Simulation summary

When the (010) surface of Ga2PSb (C2/m) (3.7 Å film) is calculated with HSE06 (remark: doubtful: it includes the strain energy of another functional's geometry), the surface formation energy is 0.38 J m⁻².